Within DFT-PBEsol, NbO2 (C2/m) is found to have a minimum optical phonon frequency ω_min at the Γ point (imaginary modes negative) of 88.73 1/cm.
CsPZn (P-6m2) was studied in PET-OMat-S+D3(BJ) (machine-learned potential), where its minimum optical phonon frequency ω_min at the Γ point (imaginary modes negative) equals 60.41 1/cm, its Tr(κ_L)/3 at 300 K equals 3.566 W/(m·K), its lattice thermal conductivity perpendicular to the c axis at 300 K equals 4.596 W/(m·K), its phonon thermal conductivity along the c-axis at 300 K equals 1.507 W/(m·K) and its lattice thermal conductivity (κ_xx + κ_yy + κ_zz)/3 at 300 K with one isotope per element equals 3.691 W/(m·K).
As2Cd (I4_122) (+1.6% uniaxial strain along [001], other dimensions held) was studied in hybrid DFT (HSE06), where its minimum optical phonon frequency ω_min at the Γ point (imaginary modes negative) equals 53.71 1/cm.
Within PET-OMat-S (machine-learned potential), Al2SSe3Sn2 (Fmm2) (-3% uniaxial strain along [010]) is found to have a minimum optical phonon frequency ω_min at the Γ point (imaginary modes negative) of 48.65 1/cm.
AuBaMg2Si (I4mm) was studied in DFT-PBEsol, where its minimum optical phonon frequency ω_min at the Γ point (imaginary modes negative) equals 83.46 1/cm, its phonon resistivity ρ_ph perpendicular to c at T = 300 K equals 19.98 μΩ-cm, its phonon contribution to the c-axis resistivity at 300 K equals 12.58 μΩ-cm, its λ equals 0.255 and its electron mean free path at 300 K equals 11.20 nm.
MgScHf2N (P4/mmm) was studied in hybrid DFT (HSE06), where its minimum optical phonon frequency ω_min at the Γ point (imaginary modes negative) equals 138.5 1/cm.
Within hybrid DFT (HSE06), Al3Cu2 (P-3m1) (+3.6% shear strain between [11-20] and [0001]) is found to have a minimum optical phonon frequency ω_min at the Γ point (imaginary modes negative) of 121.7 1/cm.
Within hybrid DFT (HSE06), α-BMo is found to have a minimum optical phonon frequency ω_min at the Γ point (imaginary modes negative) of 168.7 1/cm.
Cu3Pt (Pm-3m) (-1.2% biaxial strain in the (001) plane) was studied in DFT-PBEsol, where its minimum optical phonon frequency ω_min at the Γ point (imaginary modes negative) equals 140.7 1/cm.
Within rVV10, alpha-As2Te3 (+1% biaxial strain in the (001) plane) is found to have a minimum optical phonon frequency ω_min at the Γ point (imaginary modes negative) of 38.89 1/cm.
Within DFT-PBEsol, GaNaSn (P6_3/mmc) is found to have a minimum optical phonon frequency ω_min at the Γ point (imaginary modes negative) of -70.94 1/cm.
Within DFT-PBEsol, Nb2Pd (I4/mcm) is found to have a minimum optical phonon frequency ω_min at the Γ point (imaginary modes negative) of 83.07 1/cm.
chalcopyrite As2CdGe (at 2 GPa) was studied in DFT (r2SCAN), where its minimum optical phonon frequency ω_min at the Γ point (imaginary modes negative) equals 43.03 1/cm.
Al3InP4 (P3m1) (+6.75% shear strain between [0001] and [1-100]) was studied in DFT-PBEsol, where its minimum optical phonon frequency ω_min at the Γ point (imaginary modes negative) equals 54.64 1/cm, its relative permittivity ε_r (electronic contribution, averaged over directions) equals 8.969 and its long-wavelength index of refraction (isotropic average) equals 2.995.
Within DFT-PBEsol, NbPt2 (Immm) (+3% uniaxial strain along [010], other dimensions held) is found to have a minimum optical phonon frequency ω_min at the Γ point (imaginary modes negative) of 96.15 1/cm.
rutile-type ZrO2 (P42/mnm) (+3% biaxial strain in the (001) plane) was studied in DFT-PBEsol, where its minimum optical phonon frequency ω_min at the Γ point (imaginary modes negative) equals 121.1 1/cm, its Tr(κ_L)/3 at 300 K equals 11.38 W/(m·K), its lattice thermal conductivity perpendicular to the c axis at 300 K equals 8.805 W/(m·K), its phonon thermal conductivity along the c-axis at 300 K equals 16.54 W/(m·K) and its lattice thermal conductivity (κ_xx + κ_yy + κ_zz)/3 at 300 K with one isotope per element equals 11.50 W/(m·K). Experiment gives unstrained ZrO2 (cubic, Fm-3m) a thermal conductivity of 2 W/(m K) (ceramic). Experiment gives unstrained ZrO2 (phase not stated) a thermal conductivity of 2 W/(m K) (273 to 1473 K) and a thermal conductivity of 2.09 W/(m K) (ceramic, 293 K, 3-10% porosity).